Simulation summary

Formula & Symmetry & System & Functional & Remark & Result \\
\hline
P-4m2 GaAlAs2 doped with 1.4×10²¹ cm⁻³ Zn (12.5% of the Al sites) & - & ordered alloy, neutral dopants in a periodic supercell, undoped r2SCAN lattice parameters, without SOC & LAK on r²SCAN geometries & not checked against measurements & Fermi level below the valence band edge 0.257 eV; Fermi level below the conduction band edge 1.965 eV \\
monoclinic ZrO2 & - & Al_Zr-Sc_Zr, charge -1, spin 1/2, about C1 symmetry, nucleus: Sc with 7 O at 2.06 to 2.37 Å, part of the defect, 2.37 Å from the atom with the most spin & PBEsol on HSE06 geometries & transition-metal guests' couplings missed their lab check; this charge is never the stable one & isotropic ⁴⁵Sc hyperfine coupling a -7.63 MHz; axial ⁴⁵Sc hyperfine coupling b (A∥ = a + 2b) 0.32 MHz \\
AlN & - & Mg_Al-Y_Al, charge 0, spin 1/2, about Cs symmetry, nucleus: Y with 5 N at 2.14 to 2.81 Å, part of the defect, 2.17 Å from the atom with the most spin & DD-PBE0 on HSE06 geometries & - & net spin on the atom (in its Voronoi cell) 0.049 electrons \\
Nb substituting for Rh at the Σ3 (112)[1-10] symmetric tilt grain boundary in RhAl with the CsCl structure & - & one solute per 0.87 nm² of boundary area & PBEsol & not checked against measurements & Rice-Wang change in the work of separation per solute atom (negative if embrittling) (solute at its most stable site on either fracture surface) 0.21 eV \\
Mg/Hf co-doped rocksalt Al0.75Sc0.25N with 8.33% Mg and 8.33% Hf on the cation sites & - & relaxed lattice parameters and positions (zero stress), one Al28Sc12Hf4Mg4N48 SQS, no configurational averaging & r²SCAN+rVV10 & - & mean Bader charge of Al 2.52 e; mean Bader charge of Sc 1.89 e; mean Bader charge of Mg 1.71 e; mean Bader charge of Hf 2.39 e; mean Bader charge of N -2.29 e \\
a-In–Ga–Zn–O with cation ratio In:Ga:Zn = 1:4:1 & - & O atom (bonded to 3 Ga; 2.66 Å from the defect) at an O vacancy holding two H (charge 0; as two H on metals; the missing O was bonded to 3 Ga; nearest metals Ga at 2.1 Å, Ga at 2.3 Å, Ga at 2.9 Å, Zn at 3.0 Å and Ga at 3.2 Å) & LAK on r²SCAN geometries & such values missed their lab check; a learned potential made the glass; includes a lasting rearrangement of the glass & quadrupole coupling C_Q of ¹⁷O 5.37 MHz \\
HfC & Fm-3m & vacancy-mediated ruthenium diffusion, Hf sublattice, paired with V_Hf, rich limits at the elemental references or the onset of spontaneous vacancy formation, other compounds not considered & RPBE on r²SCAN geometries & the same calculation in r2SCAN missed its lab check; a lower path may be missing; diffusion in real samples may be far faster & activation energy of diffusion with equilibrium vacancies (Hf-rich) 10.52 eV; activation energy of diffusion with equilibrium vacancies (C-rich) 9.40 eV \\
HfO2/SiO2 gate stack on Si0.75Ge0.25(001) biaxially strained to Si & - & O atom (bonded to 1 Si at 1.62 Å and 1 Al at 1.69 Å with an angle of 133°; bonded to the added Al; 0.1 Å into the amorphous SiO2 from the Si0.75Ge0.25/SiO2 interface at the channel's lower face) at a Si dangling bond (backed by two Ge and one O) with Al in place of the Si (charge 0; 0.7 Å into the Si0.75Ge0.25 from the Si0.75Ge0.25/SiO2 interface at the channel's lower face) in a stack & HSE06 ΔSCF & atoms' shifts narrowly missed their lab check; one small model of the interface; the alloy is an ordered stand-in & core-level O 1s binding-energy shift (relative to the mean line inside the amorphous SiO2 on the channel's upper face without the defect) -1.79 eV \\